Simulation summary

compound & case & theory & result \\
\hline
aqueous [Cd(C2H7NO)2(H2O)2]²⁺ & distorted octahedral, singlet, ligand bound by 2 alcohol OH and 2 amine N, protonated at coordinated alcohol O ×2; ligand, in any protonation state: ethanolamine & B3LYP-D4/C-PCM with no outer waters & O-H bond length of the most positive H 0.971 Å; zero-point energy 653.2 kJ/mol; coordination number of Cd 6 \\
aqueous [Cu(C6H5O)(H2O)] & linear, singlet, ligand bound by 1 phenolic O; ligand, in any protonation state: phenolate & B3LYP-D4/C-PCM with no outer waters & O-H bond length of the most positive H 0.973 Å; zero-point energy 310.4 kJ/mol; coordination number of Cu 2 \\